Relaxed structures from a DFT study of interstitial N at the threading mixed (a+c) dislocation in AlN (P63mc)

They can include metastable forms and reference structures, such as a clean host or a free molecule. Learned potentials proposed many of the starting structures, and made any amorphous part.

The defect in the dipole's cell (Al336N337, charge -2, net moment 1 μB), relaxed in r2SCAN:
673
Lattice="18.421 -18.8895 1.8583 18.7425 18.8895 -2.6399 0 0 9.9566" pbc="T T T"
N 16.715 11.742 -1.484
N 22.901 11.657 -1.541
Al 27.489 7.238 -1.383
N 19.836 11.702 -1.426
Al 25.943 9.859 -1.257
N 21.577 14.379 -1.279
N 15.449 14.488 -1.291
Al 13.492 9.954 -1.176
N 18.512 14.432 -1.245
Al 24.444 7.204 -1.067
Al 26.081 4.567 -1.027
Al 15.112 7.213 -1.008
Al 16.657 9.927 -0.95
Al 22.882 9.874 -0.994
Al 24.472 12.526 -1.014
N 20.412 17.106 -0.972
N 17.347 17.183 -0.959
Al 18.264 7.22 -0.886
Al 21.375 7.204 -0.905
Al 19.79 9.901 -0.892
Al 15.153 12.659 -0.937
Al 27.905 2.009 -0.796
Al 16.837 4.52 -0.798
Al 19.964 4.521 -0.766
Al 23.047 4.517 -0.834
Al 18.305 12.614 -0.8
Al 21.414 12.575 -0.821
Al 34.514 1.06 -0.655
Al 31.368 1.282 -0.705
Al 24.853 1.841 -0.67
Al 18.682 1.823 -0.575
Al 21.772 1.82 -0.598
Al 20.097 15.293 -0.571
Al 17.021 15.362 -0.575
Al 29.592 -0.537 -0.52
Al 23.585 -0.881 -0.383
Al 26.664 -0.82 -0.398
Al 18.935 18.028 -0.27
N 31.928 4.727 -0.237
Al 9.448 0.483 -0.108
Al 33.431 3.726 -0.075
Al 6.559 0.779 0.045
N 7.093 4.418 -0.021
Al 28.572 -3.503 0.084
Al 3.503 0.871 0.061
Al 13.163 -3.68 0.231
N 8.832 7.093 0.292
Al 5.435 3.537 0.385
N 28.994 4.644 0.374
N 10.396 9.898 0.437
Al 30.3 -6.158 0.485
N 10.373 4.272 0.464
N 27.447 7.241 0.499
N 8.735 -4.649 0.643
Al 8.622 3.431 0.589
N 11.967 7.113 0.64
N 25.901 9.875 0.628
Al 11.759 -6.364 0.705
Al 30.586 3.884 0.741
Al 7.193 6.204 0.695
N 13.517 9.942 0.743
N 7.176 -7.275 0.798
N 24.423 7.204 0.82
Al 32.354 -3.33 0.912
N 26.069 4.547 0.855
Al 29.03 6.395 0.931
N 15.13 7.197 0.906
N 22.856 9.887 0.899
N 24.417 12.56 0.875
Al 10.254 -9.018 0.993
Al 10.286 -3.838 1.037
N 32.75 -1.462 1.031
N 13.684 4.413 0.96
Al 10.363 6.117 1.03
N 18.274 7.212 1.019
N 21.372 7.201 0.991
N 16.667 9.927 0.959
N 19.782 9.909 1.009
N 15.152 12.652 0.962
N 27.938 1.943 1.094
N 16.86 4.498 1.11
N 19.981 4.507 1.135
N 23.055 4.504 1.06
Al 27.476 9 1.061
N 18.284 12.63 1.106
N 21.376 12.599 1.076
Al 8.75 -6.402 1.209
N 5.835 -4.574 1.167
N 31.405 1.418 1.198
N 24.873 1.816 1.228
Al 11.936 8.968 1.175
N 29.586 -0.571 1.34
N 34.527 1.095 1.253
N 12.52 1.612 1.334
N 15.612 1.762 1.317
N 18.705 1.803 1.328
N 21.793 1.801 1.303
Al 25.994 6.335 1.328
Al 13.508 11.782 1.326
N 20.026 15.326 1.33
N 16.926 15.386 1.32
Al 27.652 3.737 1.413
Al 13.559 6.259 1.41
Al 15.074 9.029 1.448
Al 24.415 8.98 1.384
N 7.783 -1.952 1.474
N 20.521 -0.905 1.536
N 23.606 -0.903 1.516
N 26.678 -0.85 1.498
Al 12.171 3.433 1.545
Al 22.916 11.655 1.547
N 4.733 -1.833 1.6
N 11.283 -1.347 1.612
N 14.335 -1 1.649
N 17.432 -0.917 1.576
Al 16.717 6.319 1.595
Al 19.844 6.314 1.638
Al 22.937 6.303 1.554
Al 18.223 9.018 1.582
Al 21.336 8.993 1.559
Al 16.69 11.731 1.594
Al 15.255 14.465 1.614
N 18.878 18.067 1.628
N 22.328 -14.384 1.71
N 19.222 -14.325 1.73
Al 7.4 -3.737 1.727
N 22.329 -3.616 1.732
Al 34.351 -0.721 1.652
N 9.433 0.551 1.748
Al 15.325 3.581 1.718
Al 24.631 3.627 1.651
Al 19.828 11.696 1.651
N 19.235 -3.609 1.759
N 25.453 -3.597 1.786
Al 31.347 -0.471 1.764
Al 18.455 3.616 1.779
Al 21.558 3.611 1.759
N 33.41 3.797 1.794
Al 18.445 14.406 1.834
Al 21.549 14.36 1.806
Al 18.849 -17.96 1.945
N 16.172 -14.254 1.897
N 20.936 -11.68 1.875
N 24.077 -11.736 1.927
N 22.544 -9.018 1.933
N 20.931 -6.312 1.877
N 24.051 -6.323 1.905
N 16.167 -3.632 1.87
N 6.57 0.826 1.939
Al 23.378 0.916 1.94
Al 26.483 0.989 1.871
Al 29.556 1.35 1.889
N 17.845 -11.635 1.984
N 19.431 -8.984 1.965
N 25.685 -9.036 2.044
N 17.841 -6.3 1.968
Al 4.411 -3.642 1.981
N 28.64 -3.49 1.986
Al 14.131 0.829 2.022
N 3.521 0.902 1.961
Al 17.197 0.9 1.996
Al 20.284 0.909 1.979
Al 33.039 2.026 2.025
N 16.35 -8.969 2.144
N 27.197 -6.277 2.061
N 13.142 -3.768 2.1
Al 17.31 17.147 2.132
Al 20.373 17.081 2.106
Al 20.739 -15.292 2.215
N 14.778 -6.341 2.195
Al 19.01 -1.798 2.213
Al 22.099 -1.798 2.183
Al 25.198 -1.766 2.187
Al 28.308 -1.643 2.187
Al 11.185 0.518 2.182
Al 17.679 -15.236 2.302
N 14.787 -11.589 2.267
Al 15.93 -1.824 2.292
Al 9.427 -1.369 2.288
Al 6.342 -1.011 2.28
Al 3.257 -0.92 2.337
N 5.456 3.577 2.292
Al 22.474 -12.617 2.425
N 30.382 -6.159 2.418
Al 20.801 -4.503 2.378
Al 23.915 -4.5 2.39
Al 12.857 -1.981 2.415
Al 19.379 -12.573 2.459
Al 20.98 -9.9 2.515
N 13.274 -8.982 2.463
Al 19.398 -7.194 2.53
Al 22.495 -7.211 2.491
Al 17.729 -4.499 2.46
Al 27.087 -4.431 2.513
N 8.639 3.46 2.481
N 30.444 3.683 2.517
Al 17.901 -9.872 2.63
Al 24.097 -9.934 2.55
Al 25.631 -7.204 2.581
N 11.719 -6.374 2.579
Al 8.201 1.613 2.646
N 7.217 6.229 2.603
Al 16.325 -12.526 2.658
N 11.731 -11.598 2.696
Al 27.237 -9.957 2.735
Al 16.342 -7.195 2.704
Al 14.706 -4.55 2.662
Al 5.119 1.746 2.655
Al 2.038 1.809 2.662
Al 28.781 -7.134 2.819
N 10.161 -3.7 2.814
Al 31.97 4.608 2.849
N 28.973 6.327 2.813
Al 14.848 -9.847 2.898
N 10.205 -9.005 2.873
Al 30.419 -4.3 2.946
N 32.156 -3.45 2.853
N 27.425 8.954 2.944
Al 13.295 -7.22 3.02
Al 7.1 4.378 3.045
N 10.418 6.128 2.952
Al 13.315 -12.455 3.079
N 8.687 -6.373 3.086
Al 11.709 -4.598 3.125
N 11.97 8.959 3.093
N 25.937 6.294 3.215
N 13.533 11.787 3.246
Al 11.789 -9.857 3.287
N 27.551 3.651 3.282
N 13.588 6.246 3.32
N 24.373 8.956 3.273
N 12.142 3.453 3.43
N 22.895 6.278 3.45
Al 8.802 7.08 3.352
N 15.093 9.026 3.36
N 22.895 11.656 3.437
Al 10.263 -7.255 3.462
N 34.29 -0.708 3.52
N 24.564 3.584 3.544
Al 29.147 4.569 3.516
N 16.714 6.306 3.501
N 19.82 6.298 3.539
N 18.221 9.018 3.486
N 21.315 8.985 3.456
Al 10.364 9.893 3.491
N 16.703 11.751 3.506
N 7.284 -3.656 3.59
N 31.337 -0.482 3.621
N 15.306 3.563 3.624
Al 10.417 4.295 3.554
Al 27.504 7.208 3.596
N 19.828 11.708 3.552
N 15.256 14.49 3.56
N 18.424 3.593 3.683
N 21.51 3.58 3.658
Al 11.947 7.125 3.7
Al 25.945 9.841 3.723
N 18.454 14.437 3.735
N 21.558 14.382 3.7
N 18.866 -17.929 3.85
Al 8.832 -4.633 3.765
N 23.323 0.875 3.841
N 26.414 0.933 3.775
N 29.479 1.241 3.754
Al 13.492 9.949 3.811
Al 7.226 -7.262 3.902
N 4.329 -3.598 3.874
N 14.111 0.795 3.914
N 17.167 0.868 3.895
N 20.241 0.876 3.879
N 33.028 2.067 3.893
Al 24.448 7.198 3.912
Al 32.694 -1.576 3.961
Al 13.654 4.451 4.021
Al 26.094 4.559 3.953
Al 15.111 7.21 3.971
Al 16.652 9.93 4.029
Al 22.882 9.872 3.985
Al 24.472 12.52 3.962
Al 15.127 12.671 4.022
N 20.388 17.11 4.006
N 17.3 17.185 4.028
N 20.755 -15.262 4.118
N 18.973 -1.831 4.112
N 22.06 -1.832 4.084
N 25.161 -1.808 4.089
N 28.269 -1.705 4.087
N 9.314 -1.241 4.138
N 11.174 0.508 4.051
Al 23.05 4.516 4.144
Al 18.262 7.22 4.093
Al 21.375 7.204 4.073
Al 19.788 9.904 4.086
N 17.686 -15.203 4.197
N 15.898 -1.862 4.185
N 6.261 -0.953 4.178
N 3.19 -0.873 4.235
Al 27.891 1.994 4.218
Al 16.836 4.518 4.18
Al 19.965 4.521 4.213
Al 18.296 12.617 4.184
Al 21.41 12.575 4.158
N 22.484 -12.592 4.327
Al 5.845 -4.593 4.268
N 20.771 -4.527 4.277
N 23.891 -4.526 4.295
N 12.854 -2.043 4.291
Al 34.482 1.027 4.342
Al 31.353 1.328 4.259
Al 24.848 1.841 4.308
N 19.377 -12.551 4.354
N 20.972 -9.891 4.414
N 19.373 -7.204 4.426
N 22.481 -7.22 4.394
N 17.692 -4.529 4.353
N 27.063 -4.472 4.419
Al 12.499 1.642 4.412
Al 15.59 1.79 4.396
Al 18.682 1.822 4.404
Al 21.771 1.819 4.38
Al 20.07 15.296 4.403
Al 16.924 15.363 4.368
N 16.31 -12.503 4.543
N 17.88 -9.865 4.521
N 24.102 -9.928 4.456
N 25.63 -7.221 4.493
N 14.658 -4.592 4.546
Al 29.636 -0.537 4.453
N 8.138 1.701 4.534
Al 17.385 -17.007 4.583
N 27.258 -9.966 4.65
N 16.301 -7.214 4.592
Al 7.735 -2.023 4.59
Al 20.5 -0.887 4.612
Al 23.587 -0.882 4.593
Al 26.668 -0.815 4.575
N 5.071 1.797 4.552
N 1.99 1.852 4.561
N 28.795 -7.159 4.735
Al 4.695 -1.865 4.685
Al 14.307 -0.968 4.717
Al 17.412 -0.894 4.651
N 31.86 4.68 4.709
Al 18.903 18.026 4.71
Al 19.255 -14.361 4.817
Al 22.349 -14.416 4.786
N 14.81 -9.866 4.784
Al 19.219 -3.592 4.837
Al 22.308 -3.599 4.805
Al 25.425 -3.575 4.847
Al 11.172 -1.364 4.79
N 13.25 -7.27 4.904
N 30.346 -4.304 4.856
Al 9.455 0.491 4.885
Al 33.404 3.727 4.901
Al 16.221 -14.3 4.993
N 13.262 -12.495 4.951
Al 20.947 -11.695 4.955
Al 24.07 -11.75 4.996
Al 19.437 -8.984 5.047
Al 22.536 -9.017 5.007
Al 20.921 -6.301 4.955
Al 24.03 -6.311 4.978
N 11.667 -4.74 4.973
Al 16.16 -3.606 4.957
Al 28.59 -3.484 5.011
Al 6.561 0.785 5.022
Al 3.5 0.871 5.04
N 7.09 4.423 4.959
Al 17.873 -11.652 5.071
Al 25.662 -9.037 5.111
Al 17.84 -6.289 5.053
Al 27.16 -6.265 5.133
N 11.742 -9.897 5.169
Al 16.369 -8.974 5.234
Al 13.153 -3.705 5.219
N 10.201 -7.315 5.341
Al 14.788 -6.325 5.286
N 8.828 7.089 5.268
Al 14.831 -11.63 5.37
Al 5.432 3.538 5.364
N 10.374 4.279 5.447
N 29.058 4.554 5.379
N 10.384 9.877 5.404
Al 30.318 -6.17 5.453
N 27.461 7.214 5.472
Al 13.314 -9.005 5.562
N 8.719 -4.707 5.613
Al 8.62 3.433 5.571
N 11.968 7.118 5.618
N 25.908 9.865 5.607
Al 11.769 -6.418 5.703
Al 7.189 6.202 5.674
N 13.517 9.962 5.728
Al 11.794 -11.642 5.805
N 7.174 -7.295 5.783
Al 32.051 -3.532 5.788
N 32.675 -1.665 5.833
N 26.089 4.527 5.835
N 24.432 7.195 5.8
N 24.42 12.554 5.85
Al 10.291 -3.818 5.872
Al 30.631 3.681 5.852
N 13.69 4.427 5.936
Al 29.044 6.336 5.895
N 15.131 7.207 5.884
N 16.661 9.942 5.936
N 22.86 9.882 5.877
N 15.144 12.739 5.948
Al 10.256 -9.045 5.974
N 31.235 1.822 6.043
N 23.06 4.501 6.038
Al 10.363 6.122 6.008
N 18.274 7.217 5.997
N 21.375 7.2 5.969
Al 27.482 8.979 6.035
N 19.784 9.909 5.986
N 5.827 -4.579 6.147
N 27.957 1.878 6.107
N 16.861 4.503 6.088
N 19.982 4.509 6.113
N 18.292 12.632 6.088
N 21.381 12.596 6.055
Al 8.754 -6.428 6.193
N 34.433 1.072 6.238
N 24.873 1.809 6.208
Al 11.935 8.973 6.154
N 29.643 -0.673 6.339
N 12.518 1.64 6.306
N 15.613 1.77 6.298
N 18.705 1.805 6.306
N 21.793 1.801 6.281
Al 26.006 6.319 6.305
Al 13.491 11.823 6.309
N 20.054 15.329 6.302
N 16.995 15.392 6.276
Al 27.675 3.689 6.392
Al 13.561 6.267 6.387
Al 15.072 9.039 6.428
Al 24.421 8.975 6.361
N 17.337 -16.973 6.48
N 7.801 -1.974 6.467
N 20.521 -0.905 6.513
N 23.599 -0.904 6.493
N 26.661 -0.861 6.473
Al 12.173 3.451 6.509
Al 22.941 6.301 6.532
Al 21.338 8.991 6.537
Al 22.921 11.65 6.524
N 4.725 -1.835 6.583
N 14.374 -0.988 6.615
N 17.443 -0.914 6.552
Al 34.217 -0.78 6.577
Al 24.637 3.621 6.629
Al 16.717 6.323 6.573
Al 19.845 6.316 6.616
Al 18.221 9.024 6.559
Al 16.684 11.748 6.565
Al 19.832 11.692 6.631
N 18.902 18.073 6.605
N 22.324 -14.385 6.69
N 19.214 -14.329 6.711
Al 7.416 -3.763 6.693
N 19.232 -3.609 6.737
N 22.317 -3.617 6.708
N 11.381 -1.223 6.691
N 9.419 0.527 6.742
Al 15.324 3.587 6.695
Al 21.559 3.612 6.736
N 25.414 -3.604 6.753
Al 29.616 1.193 6.841
Al 18.455 3.618 6.756
N 33.389 3.825 6.78
Al 18.489 14.409 6.804
Al 21.566 14.358 6.781
Al 15.401 14.506 6.762
Al 18.84 -17.965 6.93
N 16.159 -14.256 6.877
N 20.932 -11.682 6.854
N 24.073 -11.738 6.905
N 19.427 -8.986 6.943
N 22.539 -9.021 6.911
N 17.837 -6.302 6.947
N 20.927 -6.314 6.855
N 24.04 -6.328 6.884
N 16.169 -3.63 6.851
N 28.508 -3.538 6.899
N 6.557 0.822 6.91
N 3.507 0.902 6.938
Al 23.375 0.915 6.919
Al 26.476 0.972 6.858
N 17.838 -11.636 6.962
N 25.677 -9.045 7.021
N 27.17 -6.296 7.044
Al 4.406 -3.644 6.959
Al 31.206 -1.353 7.002
Al 14.123 0.835 6.986
Al 17.197 0.901 6.972
Al 20.283 0.909 6.956
Al 32.938 2.049 6.983
N 16.342 -8.972 7.123
N 13.146 -3.744 7.087
Al 20.392 17.081 7.081
Al 17.335 17.159 7.086
Al 20.734 -15.293 7.195
N 14.771 -6.338 7.172
Al 19.013 -1.797 7.191
Al 22.093 -1.799 7.161
Al 25.179 -1.774 7.164
Al 28.248 -1.687 7.155
Al 6.362 -1.02 7.241
Al 11.167 0.56 7.162
Al 17.665 -15.242 7.282
N 14.771 -11.602 7.252
Al 15.946 -1.819 7.266
Al 9.558 -1.59 7.296
Al 3.248 -0.921 7.313
N 5.451 3.574 7.271
Al 19.373 -12.575 7.437
Al 22.47 -12.619 7.403
N 13.264 -8.978 7.446
N 30.322 -6.214 7.354
Al 17.728 -4.5 7.438
Al 20.794 -4.504 7.357
Al 23.891 -4.505 7.369
Al 12.913 -1.947 7.381
Al 20.975 -9.902 7.494
Al 24.09 -9.939 7.529
Al 19.394 -7.196 7.509
Al 22.487 -7.216 7.47
Al 27 -4.451 7.491
N 31.389 -3.225 7.519
N 8.638 3.455 7.464
Al 16.318 -12.528 7.639
Al 17.896 -9.873 7.608
Al 25.613 -7.219 7.564
N 11.71 -6.352 7.581
Al 14.703 -4.546 7.636
Al 8.195 1.597 7.606
Al 5.112 1.741 7.63
Al 2.022 1.807 7.639
N 30.445 3.815 7.646
N 7.215 6.225 7.582
N 11.726 -11.609 7.679
Al 27.229 -9.969 7.713
Al 16.335 -7.195 7.68
N 10.131 -3.645 7.707
Al 28.751 -7.18 7.802
N 28.948 6.382 7.775
Al 14.838 -9.852 7.877
N 10.204 -9.01 7.853
Al 30.043 -4.399 7.886
Al 31.978 4.684 7.855
N 10.418 6.128 7.931
N 27.421 8.979 7.92
Al 13.293 -12.504 8.045
Al 13.29 -7.21 8.003
Al 7.098 4.374 8.022
N 8.693 -6.365 8.074
Al 11.676 -4.543 8.057
N 11.969 8.957 8.072
N 25.935 6.302 8.194
N 13.536 11.803 8.227
Al 11.786 -9.868 8.269
N 27.535 3.658 8.255
N 13.59 6.251 8.299
Al 8.8 7.076 8.332
N 15.095 9.028 8.339
N 24.376 8.963 8.251
Al 10.261 -7.258 8.44
N 12.149 3.468 8.403
N 22.895 6.279 8.427
N 21.317 8.985 8.434
N 34.335 -0.653 8.482
N 24.559 3.583 8.522
Al 10.415 4.294 8.527
Al 29.082 4.649 8.475
N 16.715 6.308 8.479
N 19.821 6.298 8.517
N 18.224 9.016 8.462
Al 10.36 9.883 8.478
N 7.296 -3.667 8.568
N 32.451 -3.16 8.594
N 31.348 -0.518 8.645
N 15.306 3.569 8.603
N 21.509 3.581 8.636
Al 8.86 -4.615 8.731
N 29.511 1.242 8.73
N 18.423 3.594 8.661
Al 11.948 7.124 8.678
N 18.836 -17.931 8.83
N 23.325 0.876 8.82
N 26.422 0.93 8.757
Al 7.231 -7.266 8.874
N 4.344 -3.601 8.851
N 14.105 0.804 8.885
N 17.166 0.869 8.872
N 20.242 0.876 8.857
N 33.01 2.07 8.878
N 11.15 0.594 9.042
Al 13.657 4.46 8.998
N 20.747 -15.264 9.096
N 18.975 -1.83 9.091
N 22.059 -1.832 9.063
N 25.155 -1.81 9.067
N 28.253 -1.726 9.05
N 6.29 -0.957 9.145
N 17.668 -15.209 9.172
Al 5.855 -4.599 9.241
N 15.906 -1.857 9.165
N 9.43 -1.361 9.195
Al 32.811 -1.411 9.151
N 3.207 -0.873 9.212
N 19.374 -12.553 9.332
N 22.482 -12.594 9.305
N 17.691 -4.527 9.332
N 20.768 -4.526 9.257
N 23.882 -4.526 9.276
N 12.885 -2.014 9.263
N 20.971 -9.893 9.392
N 24.101 -9.931 9.436
N 19.372 -7.203 9.404
N 22.48 -7.222 9.373
N 27.028 -4.472 9.409
Al 12.511 1.686 9.383
Al 15.59 1.794 9.368
Al 17.338 -17.019 9.548
N 16.31 -12.494 9.524
N 17.88 -9.862 9.5
N 25.624 -7.227 9.474
N 14.652 -4.583 9.52
Al 7.751 -2.036 9.55
N 8.13 1.674 9.497
N 5.073 1.793 9.53
N 1.997 1.853 9.538
N 27.254 -9.976 9.629
N 16.3 -7.204 9.568
Al 17.418 -0.891 9.631
Al 20.501 -0.886 9.591
N 28.781 -7.2 9.719
Al 4.713 -1.866 9.654
Al 11.285 -1.195 9.681
Al 14.333 -0.95 9.703
Al 19.245 -14.366 9.792
Al 22.345 -14.418 9.763
N 14.809 -9.84 9.76
N 30.137 -4.441 9.758
Al 19.219 -3.59 9.817
Al 22.304 -3.598 9.786
Al 25.412 -3.574 9.838
N 13.266 -12.45 9.923
Al 20.946 -11.697 9.933
N 13.239 -7.232 9.885
Al 20.921 -6.301 9.934
N 11.603 -4.623 9.94
Al 16.162 -3.603 9.934
Al 16.214 -14.294 9.969
Al 24.069 -11.752 9.975
Al 17.875 -11.649 10.05
Al 19.438 -8.983 10.025
Al 22.535 -9.018 9.986
Al 17.842 -6.286 10.031
Al 24.029 -6.312 9.957
N 11.739 -9.869 10.148
Al 25.662 -9.04 10.09
Al 27.163 -6.269 10.108
Al 16.372 -8.963 10.211
Al 14.835 -11.603 10.339
N 10.2 -7.282 10.316
Al 14.793 -6.314 10.267
Al 13.309 -8.98 10.538
Al 11.784 -11.618 10.771
N 17.355 -16.955 11.445
